LC-ωPBE-D3(BJ)/SMD//B3LYP-D4 gives the aqueous cleavage of the Si-O bond of Si(OH)3-OAl(OH)3⁻ (a cluster model of a silicate of Al) by HF with H3O⁺ (associative route in 1 M pre-associated etchant with 3 extra explicit solvent waters, an alternative to the lowest-lying route located) (remark: this method missed its lab check; the metal has fewer neighbors than in many solids, so may react far more easily than its film; the metal may hold too few waters; forms with a further bridge, which can be much lower, were left out) a Gibbs free energy barrier at 25 °C (largest rise from the reactants or any preceding minimum) of 52.9 kJ/mol.

r²SCAN-D4/SMD//B3LYP-D4 gives the aqueous cleavage of the Si-N bond of Si(NH2)3-NH2 (a cluster model of silicon nitride) by acid hydrolysis with H3O⁺ (no further explicit waters, etchant at 1 mol/L, an alternative to the lowest path found, associative path) (remark: this method missed its lab check; with so few waters the barrier may be far off; ωB97M-V's Si-N barriers are far below those from measured etch rates) a Gibbs free energy barrier at 25 °C (largest rise from the reactants or any preceding minimum) of 54.4 kJ/mol.

PBE0-D3(BJ)/SMD//B3LYP-D4 predicts that the GeH2(OH)-SiH3 + ClO⁻ reaction in aqueous solution (Ge–Si bond oxidation, SiGe cluster model) (3 additional explicit water molecules, 1 M etchant, stepwise oxidation, alternative to the lowest pathway found) (remark: this method missed its lab check; only the oxidant's O transfer was searched, and its Cl transfer may be much faster; ωB97M-V's barriers for Ge and SiGe are far above those from measured etch rates) has a Gibbs free energy barrier at 25 °C (largest rise from the reactants or any preceding minimum) of 40.5 kJ/mol.

ωB97M-V/C-PCM//B3LYP-D4 gives the aqueous cleavage of the Si-Si bond of SiH-Si at a corner of a ten-atom cage cut from silicon and capped with H, as on a (111) face (a cluster model of silicon) by water (helped by NH3) (direct mechanism with no adduct intermediate, 3 additional explicit waters, etchant concentration 1 mol/L) (remark: this method missed its lab check) a Gibbs free energy barrier at 25 °C (largest rise from the reactants or any preceding minimum) of 90.6 kJ/mol and a per-bond log10 TST rate (rate in s⁻¹) for 1 M etchant at T = 25 °C of -3.1.

ωB97M-V/C-PCM//B3LYP-D4 gives the aqueous cleavage of the Si-Ge bond of SiH-Ge at a corner of a ten-atom cage cut from silicon and capped with H, as on a (111) face, with Si elsewhere (a cluster model of SiGe) by HF (explicit solvation by 3 further H2O, 1 mol dm⁻³ etchant, by an associative mechanism) (remark: this method missed its lab check; rough, as its top isn't a saddle; ωB97M-V's barriers for Ge and SiGe are far above those from measured etch rates) a Gibbs free energy barrier at 25 °C (largest rise from the reactants or any preceding minimum) of 130.8 kJ/mol and a per-bond log10 TST rate (rate in s⁻¹) for 1 M etchant at T = 25 °C of -10.1.

r²SCAN-D4/SMD//B3LYP-D4 gives wet-chemical Ge-Si bond oxidation in SiGe (GeH(OH)2-SiH3 cluster) by aqueous H2O2 containing HF (nonconcerted oxidation, 3 additional explicit H₂O, 1 M preformed etchant complex) (remark: this method missed its lab check; B3LYP-D4 and ωB97M-V disagree, so the saddle may be misplaced; ωB97M-V's barriers for Ge and SiGe are far above those from measured etch rates) a Gibbs free energy barrier at 25 °C (largest rise from the reactants or any preceding minimum) of 45.0 kJ/mol and a log₁₀(k_TST/s⁻¹) per bond (25 °C, [preassociated etchant] = 1 M) of 4.9.

PBE0-D3(BJ)/SMD//B3LYP-D4 predicts that H3O⁺-mediated Si–N hydrolysis in the SiN_x cluster model Si(NH2)(OH)2-NH2 in aqueous acid (extra explicit H2O: 3, etchant: 1 M, path: second alternative to the lowest found, mechanism: associative) (remark: this method missed its lab check; ωB97M-V's Si-N barriers are far below those from measured etch rates) has a Gibbs free energy barrier at 25 °C (largest rise from the reactants or any preceding minimum) of 32.9 kJ/mol.

ωB97M-V/C-PCM//B3LYP-D4 gives the aqueous cleavage of the Ge-Si bond of Ge(SiH3)2(OH)-SiH3 (a cluster model of SiGe) by NH2O⁻ (3 further explicit waters, etchant at 1 mol/L, an alternative to the lowest path found, direct path with no adduct) (remark: this method missed its lab check; ωB97M-V's barriers for Ge and SiGe are far above those from measured etch rates) a Gibbs free energy barrier at 25 °C (largest rise from the reactants or any preceding minimum) of 80.9 kJ/mol.

ωB97M-V/C-PCM//B3LYP-D4 predicts that the SiH2(GeH3)-GeH3 + HO2⁻ reaction in aqueous solution (Si–Ge bond oxidation, SiGe cluster model) (no further explicit waters, etchant at 1 mol/L, an alternative to the lowest path found, multistep oxidation) (remark: this method missed its lab check; rough, as a constrained structure stands in for a saddle; with so few waters the barrier may be far off; ωB97M-V's barriers for Ge and SiGe are far above those from measured etch rates) has a Gibbs free energy barrier at 25 °C (largest rise from the reactants or any preceding minimum) of 45.7 kJ/mol.

r²SCAN-D4/SMD//B3LYP-D4 gives the aqueous cleavage of the Ge-O bond of Ge(GeH3)2(OH)-OGeH3 (a cluster model of germanium's native oxide) by acid hydrolysis with H3O⁺ (3 further explicit waters, etchant at 1 mol/L, associative path) (remark: this method missed its lab check) a Gibbs free energy barrier at 25 °C (largest rise from the reactants or any preceding minimum) of 35.6 kJ/mol and a per-bond log10 TST rate (rate in s⁻¹) for 1 M etchant at T = 25 °C of 6.6.

PBE0-D3(BJ)/SMD//B3LYP-D4 predicts that Si-N bond cleavage in Si(OH)3-N(SiH3)2 (silicon nitride cluster model) by CH3COOH in water (explicit solvation by 3 further H2O, 1 mol dm⁻³ etchant, by an associative mechanism) (remark: this method missed its lab check; ωB97M-V's Si-N barriers are far below those from measured etch rates) has a Gibbs free energy barrier at 25 °C (largest rise from the reactants or any preceding minimum) of 76.2 kJ/mol and a per-bond log10 TST rate (rate in s⁻¹) for 1 M etchant at T = 25 °C of -0.6.

PBE0-D3(BJ)/SMD//B3LYP-D4 gives Si-Ge bond breaking by H2O, with assistance from H3PO4, in the water-solvated SiH2(OH)-GeH3 cluster model of SiGe (associative alternative to the lowest reaction path identified, at 1 M etchant with 3 more explicit waters) (remark: this method missed its lab check; ωB97M-V's barriers for Ge and SiGe are far above those from measured etch rates) a Gibbs free energy barrier at 25 °C (largest rise from the reactants or any preceding minimum) of 101.0 kJ/mol.